r²SCAN predicts that Cu2InAlS4 in I-4 has a largest squared electromechanical coupling factor for thickness-shear vibration of 1.5 %, a maximum clamped-film piezoelectric constant e31,f of 0.26 C m⁻² and a maximum energy harvesting figure of merit of 0.8 GPa.
r²SCAN predicts that lead titanium oxide (Pb3TiO5) in P21 has a largest squared electromechanical coupling factor for thickness-shear vibration of 2.6 %, a maximum clamped-film piezoelectric constant e31,f of 0.20 C m⁻² and a maximum energy harvesting figure of merit of 0.3 GPa.
r²SCAN+rVV10 and r²SCAN gives NaSnN in P63mc a largest squared electromechanical coupling factor for thickness-shear vibration of 7.6 %, a maximum clamped-film piezoelectric constant e31,f of 0.47 C m⁻² and a maximum energy harvesting figure of merit of 1.9 GPa.
r²SCAN predicts that Ag3(SO4)F in P-43m has a largest squared electromechanical coupling factor for thickness-shear vibration of 27.1 %, a maximum clamped-film piezoelectric constant e31,f of 0.76 C m⁻² and a maximum energy harvesting figure of merit of 7.1 GPa.
r²SCAN predicts that melilite-type Sm2Be2GeO7 has a largest squared electromechanical coupling factor for thickness-shear vibration of 0.6 %, a maximum clamped-film piezoelectric constant e31,f of 0.25 C m⁻² and a maximum energy harvesting figure of merit of 0.67 GPa.
r²SCAN+rVV10 and r²SCAN predicts that COS in R3m has a largest squared electromechanical coupling factor for thickness-shear vibration of 1.8 %, a maximum clamped-film piezoelectric constant e31,f of 0.04 C m⁻² and a maximum energy harvesting figure of merit of 0.1 GPa.
r²SCAN+U and HSE06 predicts that barium cobalt ruthenium oxide (BaCoRuO6) in P312 has a largest squared electromechanical coupling factor for thickness-shear vibration of 1.3 %, a maximum clamped-film piezoelectric constant e31,f of 0.43 C m⁻² and a maximum energy harvesting figure of merit of 1.3 GPa.
r²SCAN and HSE06 gives BaRuSbO6 in P312 a largest squared electromechanical coupling factor for thickness-shear vibration of 2.3 %, a maximum clamped-film piezoelectric constant e31,f of 0.56 C m⁻² and a maximum energy harvesting figure of merit of 2.4 GPa.
r²SCAN predicts that HfOS in P213 has a largest squared electromechanical coupling factor for thickness-shear vibration of 4.1 %, a maximum clamped-film piezoelectric constant e31,f of 0.74 C m⁻² and a maximum energy harvesting figure of merit of 3.9 GPa.
r²SCAN+rVV10 and r²SCAN predicts that In3AsSe3 in Cm has a largest squared electromechanical coupling factor for thickness-shear vibration of 1.5 %, a maximum clamped-film piezoelectric constant e31,f of 0.17 C m⁻² and a maximum energy harvesting figure of merit of 0.3 GPa.
r²SCAN gives SnB4O7 in Pmn21 a largest squared electromechanical coupling factor for thickness-shear vibration of 9.8 %, a maximum clamped-film piezoelectric constant e31,f of 1.50 C m⁻² and a maximum energy harvesting figure of merit of 9.7 GPa.
r²SCAN predicts that AgBS2 in P21 has a largest squared electromechanical coupling factor for thickness-shear vibration of 6.8 %, a maximum clamped-film piezoelectric constant e31,f of 0.29 C m⁻² and a maximum energy harvesting figure of merit of 1.1 GPa.
r²SCAN+rVV10 and r²SCAN gives Ba2ZnP2 in Cmc21 a largest squared electromechanical coupling factor for thickness-shear vibration of 11.5 %, a maximum clamped-film piezoelectric constant e31,f of 0.86 C m⁻² and a maximum energy harvesting figure of merit of 5.0 GPa.
r²SCAN predicts that ErAl3(BO3)4 in R32 has a largest squared electromechanical coupling factor for thickness-shear vibration of 10.1 %, a maximum clamped-film piezoelectric constant e31,f of 1.49 C m⁻² and a maximum energy harvesting figure of merit of 25.5 GPa.
r²SCAN predicts that Cu2AlBS4 in I-4 has a largest squared electromechanical coupling factor for thickness-shear vibration of 0.5 %, a maximum clamped-film piezoelectric constant e31,f of 0.22 C m⁻² and a maximum energy harvesting figure of merit of 0.6 GPa.
r²SCAN+rVV10 and r²SCAN gives mercury cadmium selenide (HgCd4Se5) in R3m a largest squared electromechanical coupling factor for thickness-shear vibration of 2.6 %, a maximum clamped-film piezoelectric constant e31,f of 0.30 C m⁻² and a maximum energy harvesting figure of merit of 0.8 GPa.
r²SCAN gives CaGaO(BO3) in Ccc2 a largest squared electromechanical coupling factor for thickness-shear vibration of 2.4 %, a maximum clamped-film piezoelectric constant e31,f of 0.47 C m⁻² and a maximum energy harvesting figure of merit of 3.1 GPa.
r²SCAN gives RhSbS in P213 a largest squared electromechanical coupling factor for thickness-shear vibration of 0.1 %, a maximum clamped-film piezoelectric constant e31,f of 0.14 C m⁻² and a maximum energy harvesting figure of merit of 0.1 GPa.
r²SCAN+rVV10 and r²SCAN gives Y2Ag2Te3S in Cm a largest squared electromechanical coupling factor for thickness-shear vibration of 1.9 %, a maximum clamped-film piezoelectric constant e31,f of 0.43 C m⁻² and a maximum energy harvesting figure of merit of 1.2 GPa.
r²SCAN predicts that Cs2LiAsO4 in Cmc21 has a largest squared electromechanical coupling factor for thickness-shear vibration of 0.4 %, a maximum clamped-film piezoelectric constant e31,f of 0.07 C m⁻² and a maximum energy harvesting figure of merit of 0.07 GPa.
r²SCAN predicts that La2CuSbS5 in Ima2 has a largest squared electromechanical coupling factor for thickness-shear vibration of 6.2 %, a maximum clamped-film piezoelectric constant e31,f of 0.74 C m⁻² and a maximum energy harvesting figure of merit of 2.0 GPa.
PBEsol+U gives vanadium molybdenum selenide (VMo3Se8) in P-6m2 a largest squared electromechanical coupling factor for thickness-shear vibration of 0.2 %, a maximum clamped-film piezoelectric constant e31,f of 0.22 C m⁻² and a maximum energy harvesting figure of merit of 0.24 GPa.
r²SCAN+rVV10 and r²SCAN predicts that cadmium beryllium telluride (CdBeTe2) in Pmc21 has a largest squared electromechanical coupling factor for thickness-shear vibration of 0.2 %, a maximum clamped-film piezoelectric constant e31,f of 0.06 C m⁻² and a maximum energy harvesting figure of merit of 0.04 GPa.
r²SCAN+U and HSE06 gives copper iron vanadium oxide (Cu3Fe4V6O24) in P1 a largest squared electromechanical coupling factor for thickness-shear vibration of 0.9 %, a maximum clamped-film piezoelectric constant e31,f of 0.37 C m⁻² and a maximum energy harvesting figure of merit of 0.84 GPa.
r²SCAN predicts that akermanite Ca2MgSi2O7 has a largest squared electromechanical coupling factor for thickness-shear vibration of 0.7 %, a maximum clamped-film piezoelectric constant e31,f of 0.20 C m⁻² and a maximum energy harvesting figure of merit of 0.5 GPa.
r²SCAN gives magnesium gallium fluoride (MgGaF5) in C2221 a largest squared electromechanical coupling factor for thickness-shear vibration of 3.3 %, a maximum clamped-film piezoelectric constant e31,f of 0.53 C m⁻² and a maximum energy harvesting figure of merit of 5.0 GPa.
r²SCAN+rVV10 and r²SCAN predicts that SbAsP2 in Cm has a largest squared electromechanical coupling factor for thickness-shear vibration of 12.3 %, a maximum clamped-film piezoelectric constant e31,f of 0.68 C m⁻² and a maximum energy harvesting figure of merit of 2.6 GPa.
r²SCAN gives Ag3CrO4F in P-43m a largest squared electromechanical coupling factor for thickness-shear vibration of 37.4 %, a maximum clamped-film piezoelectric constant e31,f of 1.01 C m⁻² and a maximum energy harvesting figure of merit of 10.0 GPa.
r²SCAN+rVV10 and r²SCAN gives silver bismuth selenide (AgBi5Se8) in F-43m a largest squared electromechanical coupling factor for thickness-shear vibration of 0.0 %, a maximum clamped-film piezoelectric constant e31,f of 0.02 C m⁻² and a maximum energy harvesting figure of merit of 0 GPa.
r²SCAN+U and HSE06 gives magnesium vanadium tungsten oxide (Mg2VWO6) in P1 a largest squared electromechanical coupling factor for thickness-shear vibration of 2.3 %, a maximum clamped-film piezoelectric constant e31,f of 1.05 C m⁻² and a maximum energy harvesting figure of merit of 6.0 GPa.
r²SCAN+rVV10 and r²SCAN predicts that mercury cadmium telluride (HgCd3Te4) in P-4m2 has a largest squared electromechanical coupling factor for thickness-shear vibration of 0.4 %, a maximum clamped-film piezoelectric constant e31,f of 0.10 C m⁻² and a maximum energy harvesting figure of merit of 0.1 GPa.
r²SCAN+rVV10 and r²SCAN predicts that barium yttrium indium selenide (Ba2YInSe5) in Cmc21 has a largest squared electromechanical coupling factor for thickness-shear vibration of 0.7 %, a maximum clamped-film piezoelectric constant e31,f of 0.24 C m⁻² and a maximum energy harvesting figure of merit of 0.5 GPa.